First-principles data

## amorphous InGaO_x (In/Ga = 3/1), O atom (bonded to 3 In and 1 Ga at 1.89 to 2.37 Å), defect-free, quenched sample 7
r²SCAN results
remark: such values missed their lab check; a learned potential made the glass
¹⁷O quadrupolar coupling constant C_Q: 4.08 MHz
quadrupolar asymmetry: 0.54